DFT results

Ir₃Pt (Imm2)
functional: PBEsol+SOC
remark: doubtful: it includes the strain energy of another functional's geometry
formation energy: 0.1 eV per atom

orthorhombic BaTiO₃
functional: PBEsol
lowest zone-center optical phonon frequency (negative if imaginary): -77.76 cm^-1
average ε∞: 6.025
mean long-wavelength refractive index: 2.455
measured: refractive index = 2.395 (orthorhombic, at 589 nm, least principal value); BaTiO3 (P4mm): electronic permittivity = 5.76 (square of refractive index)